formula & case & method & remark & activation barrier with respect to the separately adsorbed reactants [eV] \\
\hline
the reaction CCHCHC* + O* → CCHCC* + OH* on Mo(110) & - & RPBE//rev-vdW-DF2 & - & 2.34 \\
reaction TiCl* + H* → Ti* + HCl* on Si-terminated C49-TiSi2(021) (axes a < c < b) & - & optB88-vdW//rev-vdW-DF2 & the same calculation in rev-vdW-DF2 missed its lab check & 2.57 \\
Langmuir–Hinshelwood step cyclo[CH(O)CHCHCHCHCH](a) + O(a) → cyclo[CCHCH(O)CHCHCH](a) + OH(a) over Ir(111) & - & optB88-vdW//rev-vdW-DF2 & the same calculation in rev-vdW-DF2 missed its lab check & 1.80 \\
the reaction SiF* + H* → HF* + Si* on Si-terminated Mo3Si(110) & - & r2SCAN+rVV10//rev-vdW-DF2 & the same calculation in rev-vdW-DF2 missed its lab check & 1.96 \\
reaction Co(EtCp)2* + H* → Co(EtCp)* + EtCpH* on Al/Co-terminated CoAl(110) & EtCpH: 1-ethylcyclopentadiene & rev-vdW-DF2 & this method missed its lab check; DFT didn't follow the whole path & 1.34 \\
the reaction Al(CH3)3* + RuCl2(CO)3* → Al(CH3)3Cl* + RuCl(CO)3* on Ru(0001) & - & r2SCAN+rVV10//rev-vdW-DF2 & the same calculation in rev-vdW-DF2 missed its lab check; only an estimate, as no saddle converged; further bonds break past the saddle & 0.59 \\
reaction CH₂C* + O* → CHC* + OH* on the Ni(111) surface & - & RPBE//rev-vdW-DF2 & - & 1.48 \\
reaction Rh(CH2CHCHCH2)(Cp)* + H* → Rh(CH2CHCHCH2)* + CpH* on Rh(111) & - & r2SCAN+rVV10//rev-vdW-DF2 & the same calculation in rev-vdW-DF2 missed its lab check; the saddle is only one stage's, and another may be higher; a lower path, on which other bonds change too, may exist; DFT didn't follow the whole path; the slab's lower magnetic state isn't used & 1.68 \\
step in which adsorbed AlH(CH₃)₂F and adsorbed RhF₅ react to give adsorbed Rh(CH₃)F₅ and adsorbed AlH(CH₃)F on Al/Rh-terminated RhAl(110) & - & rev-vdW-DF2 & this method missed its lab check; a pose with a barely broken bond is lower; only an estimate, as no saddle converged & 0.86 \\
the reaction CH3* + O* → CH2* + OH* on Pt(111) & - & optB88-vdW//rev-vdW-DF2 & the same calculation in rev-vdW-DF2 missed its lab check & 1.54 \\
the reaction Co(Me-amd)2* + O* → Co(CH3NC(CH3)NCH2)(Me-amd)* + OH* on Co(0001) & Me-amd: N,N'-dimethylacetamidinate & RPBE//rev-vdW-DF2 & - & 1.00 \\
reaction Ti(Cp)* + H* → Ti* + CpH* on Si-terminated TiSi(210) (axes b < c < a) & - & RPBE//rev-vdW-DF2 & a lower minimum lies just before the saddle; only an estimate, as no saddle converged & 2.83 \\